Computed values

Formula, Space group, Theory, Theoretical band gap [eV]
NaV₁₁S₂, "P4/mmm, tetragonal", r2SCAN, 0.00
Ca₂ThB₆C₆, "Pbam, orthorhombic", PBEsol, 0.00